Calculated properties

Compound & Case & Functional & Remark & ΔE$_{B}$(O 1s) with respect to the pristine-film O average [eV] \\
\hline
reduced-density amorphous InGaZnO$_{4}$ (ρ = 5.53 g cm⁻³) & O atom (neighbours Ga at 1.83 Å (which has 5 O), Zn at 1.90 Å (4 O), Zn at 1.91 Å (4 O)), non-defective cell, melt-quench realization 7 & HSE06 ΔSCF on r²SCAN geometries & not checked against measurements; a learned potential made the glass & -0.31 \\